{"formula": "bare TiN(100)", "case": "surface Ti atom (bonded to 5 N, and to Br of the adsorbate; level with the adsorbate-free surface's top heavy atom) beside reacted HBr (split into Br (on Ti) and H (on Ti)), coverage 0.86 per nm²", "xc": "PBEsol ΔSCF on r2SCAN+rVV10 geometries", "remark": "its lab check passed, but had no case like this; other products may be lower", "binding energy offset of the titanium 2p3/2 photoemission peak from the substrate's own peak [eV]": 0.38}
{"formula": "bare C54-TiSi2(001)", "case": "surface Ti atom (bonded to 7 Si, and to Cl and 2 Si of the adsorbate; 0.1 Å above the adsorbate-free surface's top heavy atom) beside reacted Si2Cl6 (split into Cl2Si2 (on Si and Ti), 3 × Cl (on Ti) and Cl (on Si and Ti)), coverage 0.64 per nm²", "xc": "PBEsol ΔSCF on r2SCAN+rVV10 geometries", "remark": "its lab check passed, but had no case like this; the thin slab distorts; the surface is metastable, as it has a lower form; other products may be lower", "binding energy offset of the titanium 2p3/2 photoemission peak from the substrate's own peak [eV]": 0.61}